Calculated properties

With r²SCAN, we obtain for KYO2 (space group R-3m) a net magnetic moment μ of 0.00 μB/atom.